Calculated properties

compound  case  functional  remark  potential energy V (zero for the slab at rest with the projectile far away) [eV]
W(100) without adsorbates  one impact of a neutral 8 eV He atom, incident along the normal, on a line that passes 0.70 Å from W at the top and 1.64 Å from W 1.5 Å below the top, slab at 0 K, at the moment of the greatest force on the projectile  r²SCAN+rVV10 on r²SCAN geometries  not checked against measurements; one trajectory, not a mean  5.91